Calculated properties

Crystal & Symmetry & System & Theory & Remark & Result \\
\hline
La2PtH3O2 & C2/m & - & DFT-HSE06 & - & calculated bandgap energy 0.43 eV \\
LaEuO2Se & I4mm & - & DFT-r2SCAN & - & volume 20.0 Å³/atom \\
La4C2Cl5 & Immm & - & r²SCAN+rVV10 & - & formation energy per atom -2.03 eV per atom \\
Li2Mn4CdP4 & Pm & - & DFT-r2SCAN & - & formation energy per atom -0.61 eV per atom \\
YAgTe2 & R-3m & - & DFT-HSE06 & - & calculated direct gap Eg^dir 2.47 eV \\
CuCoO2 delafossite & - & - & DD-r²SCANH with spin-orbit coupling & - & DD-r2SCANH minimum direct gap minus fundamental gap 0.76 eV \\
LuMnF6 & C2/c & - & r²SCAN+U & - & calculated bandgap energy 0.75 eV \\
Sr2CoO3Cl & P4/nmm & - & DFT-PBE & - & formation energy per atom -2.11 eV per atom \\
GaBr3 & I222 & - & r²SCAN+D4 & without LO-TO splitting & highest-frequency Γ mode without LO–TO splitting 345 cm⁻¹ \\
Cs2Co3S4 & Ibam & element: Co & r²SCAN+U (U by linear response) & - & r2SCAN+U band gap (own U, no V) 3.15 eV \\
ZnMn2F6 & C2/m & - & DFT-PBE & - & mass per unit volume 4.08 g/cc; formation energy ΔEcp relative to the most competing phases 3 meV per atom; crystal binding energy relative to isolated atoms 4.08 eV per atom \\
K3Mo2Br9 & P63/m & - & r²SCAN+rVV10 & - & maximum on-site magnetic moment 1.82 Bohr magnetons; saturation magnetization 0.00 T; energy change from FM to the most stable non-FM ordering -173 meV per magnetic atom \\